Calculated properties

Crystal  Symmetry  Case  Functional  Remark  Result
MoP (molybdenum phosphide)  P-6m2, #187  dissolved Mn, rich limits from the elemental reference phases or the onset of spontaneous vacancy formation, neglecting secondary compound phases  PBEsol on r²SCAN geometries  not checked against measurements  equilibrium activation energy for diffusion by the interstitial mechanism, relative to its most stable site (Mo-rich limit) 4.17 eV; equilibrium activation energy for diffusion by the interstitial mechanism, relative to its most stable site (P-rich limit) 5.69 eV
O vacancy with 2 added H atoms near the amorphous HfO2/amorphous SiO2 interface  -  1.5 Å from interface 1 on the amorphous SiO2 side  HISS  one site in one model; shallow levels aren't counted; the passivant doesn't stay bonded at the defect; includes a wider rearrangement of the stack; its depth differs with its charge  stable charge state q at EF = EV (amorphous HfO2) 4 e; q(EF = E_CBM), a-HfO2 0.00 e
fluorine-passivated Si(100)-2×1 surface with a single F on every dimer atom  -  C atom (in C2H5; bonded to 2 H and C, and to Si of the surface) of reacted AlEt3 (split into C4H10AlF (with F from the slab, on F) and C2H5 (on Si)), adsorbate coverage of 0.85 per nm²  r²SCAN ΔSCF on r²SCAN+rVV10 geometries  its lab check passed, but had no case like this; other products may be lower  C 1s core-level binding energy (CLBE, from the surface's pre-adsorption vacuum level, aligned to one measured peak) 289.90 eV
hydroxylated α-Al2O3(0001), with 15.3 bridging OH per nm²  -  band of the Al-O stretch of OH bonded to two Al (one mode per cell) at the reacting site after the step O-H* + SiCl4 → O-SiCl3* + HCl, 1.4 nm² cell  r²SCAN+rVV10  such values missed their lab check in r2SCAN+rVV10; the product may have lower forms; less sure, as it couples to atoms that were held  ω_harm 682 cm^-1
amorphous InZnO_x (In/Zn = 2/1)  -  In atom (with a share of the trapped electrons; neighbours O at 2.12, 2.15, 2.18 and 2.20 Å; nearest metal In at 2.77 Å; 4.55 Å from the defect) at interstitial H (charge -1; as a hydroxyl; nearest metals In at 2.5 Å, Zn at 2.5 Å, In at 2.6 Å, In at 2.7 Å and In at 3.0 Å)  r²SCAN ΔSCF  not checked against measurements; a learned potential made the glass; it may ionize in a larger cell; metals trap two of the electrons, and in HSE06 such forms are almost never as stable as charge +1; without the cell's charged background, about 0.2 eV higher per unit of positive charge  EB(In 3d) − ⟨EB(In 3d, defect-free film)⟩ -0.50 eV
zinc-blende InP  F-43m  N on P's site next to a vacancy of In, charge -3, C3v symmetry  r2SCAN  -  average distance between the defect N and its 3 neighbouring In atoms in a supercell of 64 lattice sites sampled at a single k-point 2.114 angstrom; net μ_spin 0 μB
bilayer of GaSe-type In2SSe (S-In-In-Se from the bottom) in AbbA BccB stacking  -  anion positions in capital letters, lowest atomic plane first  r²SCAN+rVV10  -  interlayer distance between facing atomic planes 3.068 angstrom; interlayer shear mode frequency in the rigid-layer approximation 13.8 cm^-1; interlayer breathing mode of rigid layers 24.3 cm^-1
HfZrO4  Pc  C on O's site, on the O site with 2 Hf + 2 Zr neighbours at a mean 2.19 Å, net spin 1 μB at charge +3 and 0 μB at charge +2  r²SCAN + one-dimensional multiphonon theory with HSE06 coupling  it has rearranged away from the named sites; other routes probably dominate; such values missed their lab check badly, and real capture can be far faster  direct multiphonon electron capture cross-section at 300 K, charge state +3 6.4e-18 cm²
a-SiO2 (4.1 OH/nm²)  -  band of the Si-O stretch of OH bonded to Hf and Si (one mode per cell) at the reacting site after the step (O)2HfCl2* + H2O → (O)2HfCl(OH)* + HCl (earlier: HfCl4 binds at O-H and loses Cl as HCl, then the grafted group loses Cl as HCl to another O-H), 1.5 nm² supercell  r²SCAN+rVV10  such values missed their lab check in r2SCAN+rVV10; one small patch, and a learned potential made the glass; the product may have lower forms  ω_harm 818 cm^-1
gaseous Se(CF3)Cl  -  name: chloro(trifluoromethyl)selenium  binary-encounter-Bethe (BEB) theory on G0W0 levels//ωB97X-D3(BJ)  not checked against measurements  energy of the electron-impact ionisation cross-section maximum 86 eV
gaseous AlI  -  name: aluminium monoiodide  binary-encounter-Bethe (BEB) theory on G0W0 levels//ωB97X-D3(BJ)  this method missed its lab check  maximum total EI cross section 9.85 Å²
amorphous In-Ga-Zn oxide (In:Ga:Zn = 1:3:2)  -  O atom (bonded to 1 Ga and 3 Zn; 3.19 Å from the defect) at interstitial H (charge -1; as H on metal; nearest metals Zn at 1.8 Å, In at 2.0 Å, Zn at 2.6 Å, Ga at 2.8 Å and Ga at 2.9 Å)  r2SCAN  such values missed their lab check; a learned potential made the glass; usually not the lowest form at this charge  nuclear quadrupole coupling constant C_Q of ¹⁷O -2.14 MHz; quadrupolar asymmetry parameter ηQ 0.75
lone Sb adatom on stepped Ag(111) at the B step (triangular microfacet)  -  -  transition-state theory on r²SCAN+rVV10  this method missed its lab check on barriers; the prefactor is assumed, and may be tenfold off  Γex per path for step descent at 25 °C 7.7e+10 s⁻¹
pristine Cu(111)  -  Ni atom (in C3NiO3; bonded to 3 C, and to 3 Cu of the surface) of the adsorbed product of the step Ni(CO)4 → Ni(CO)3* + CO*, adsorbate coverage of 1.14 per nm²  r²SCAN+rVV10  the product may have lower forms  nickel–carbon bond length 1.78 angstrom; minimum adsorbate–substrate bond length d(Ni–Cu) 2.47 angstrom; length of the longest bond from nickel to surface copper 2.48 angstrom; height h above the top non-H atom of the adsorbate-free slab 2.0 angstrom
HfO2(001) (monoclinic, clean surface)  -  ordered monolayer of the phosphonic acid C11H23O3P (R-PO(OH)2 → RPO3H* + H*, R = undec-10-enyl, H* on a surface anion), 3.79 × 10¹⁴ molecules/cm², 1 per cell  rev-vdW-DF2  not checked against measurements; the surface may rebuild to a lower form; includes a rearrangement of the surface  reaction energy per molecule relative to the uncoated surface and gas-phase molecules (negative = favorable) -4.22 eV; reaction energy per unit area relative to the uncoated surface and gas-phase molecules (negative = favorable) -16.0 eV/nm²
Ge(100)-(2×1), with one OH and one H on each dimer, and every OH on the same side of the row  -  band of the Ge-O stretch of OH bonded to Ge (2 modes per cell) at the reacting site after the step O-H* + HfCl4 → O-HfCl3* + HCl, 1.3 nm² cell  r²SCAN+rVV10  the product may have lower forms  average length of the stretching bonds 1.811 angstrom; Cartesian spring constant between the bonded atoms along the internuclear axis 20.1 eV/Å²